Simulation summary

Task: estimate the harmonic transition-state theory on rev-vdW-DF2 result for MoCl4* dissociation to MoCl3* + Cl* on H/Mo(110) with 5.3 H atoms/nm² (1.12 nm² of surface per periodic cell) (remark: this method missed its lab check on clean surfaces' barriers; the barrier may be too low, as DFT didn't follow the whole path; may be too fast, as any rise to the separated fragments isn't counted).
Answer: decadic logarithm of the reactive sticking coefficient at 300 °C in the absence of blocking by the layer 0.0